DFT (PBEsol) run on intermetallic RhCo in No. 10, (001) slab, film thickness 12.6 Å finished: electron work function = 5.11 eV
DFT (PBEsol) run on VPt7 in I4/mmm, (100) surface, 9.7 Å film finished: electron work function = 5.47 eV
DFT (PBEsol) run on intermetallic Ta₅Mo₄Ni in No. 123, (110) slab, film thickness 4.5 Å finished: electron work function = 4.59 eV
DFT (LDA) run on ScZr4In5 in P4/mmm, (110) surface, 8.8 Å film finished: electron work function = 4.09 eV
DFT (PBEsol) run on CaMgLaAg in P4mm, (110) surface, 10.6 Å film finished: electron work function = 3.07 eV
DFT (LDA) run on YMn2GeSi in I4mm, (100) surface, 7.7 Å film finished: electron work function = 4.43 eV
DFT (r2SCAN) run on intermetallic Ba₅CaMg₄ in No. 123, (101) slab, film thickness 8.4 Å finished: electron work function = 2.54 eV
optB88-vdW run on L12 TiIr₃, (111) slab, film thickness 11.1 Å finished: electron work function = 5.28 eV
BEEF-vdW run on intermetallic Pd₄CuSn in No. 12, (100) slab, film thickness 9.0 Å finished: electron work function = 5.00 eV
r2SCAN+D3(BJ)-ATM run on Ti5In4Ga in P4/mmm, (110) surface, 6.2 Å film finished: electron work function = 4.19 eV
r2SCAN+rVV10 run on intermetallic MoPtNi₂ in No. 119, (100) slab, film thickness 5.4 Å finished: electron work function = 5.00 eV
DFT (PBEsol) run on intermetallic Ag₃Sn, (0001)-cut slab, around 7 Å in thickness finished: electron work function = 4.55 eV
HISS+SOC run on intermetallic TaNi₂Al₃ in No. 123, (110) slab, film thickness 4.0 Å finished: electron work function = 4.45 eV
r2SCAN+rVV10 run on perovskite CaRuO₃, (001) slab, film thickness 7.9 Å finished: electron work function = 4.21 eV
N12 run on 1T-TaTe2 in P-3m1, sheet, 1 layer finished: electron work function = 4.08 eV
rev-vdW-DF2 run on LiTaRuSi (lithium tantalum ruthenium silicide) in No. 216, (110) slab, film thickness 19.1 Å finished: electron work function = 3.83 eV